Calculated properties

Q: What does SCAN give for the (11-20) surface of hexagonal-diamond Ge in P63/mmc (16.2 Å film, hydrogen-capped) (remark: doubtful: it includes the strain energy of another functional's geometry)?
A: The surface energy relative to the bulk and H2 molecules is 0.389 J/m².